A neutral H vacancy (site 1 of 2) in K4H3Cl (Cmmm) (48-atom cell, from the pure elements) was studied in MACE-MPA-0 (machine-learned potential), where its defect formation energy equals 1.34 eV.